DFT results

When TaCl5 adsorbate on the clean (111) surface of aluminum (molecular adsorbate, areal density 0.91 nm⁻²) is calculated with r2SCAN+rVV10, the shortest bond from adsorbate Ta to surface Al is 2.74 Å, the shortest bond from adsorbate Cl to surface Al is 2.32 Å and the largest change in Ta-Cl bond length on adsorption is 0.232 Å.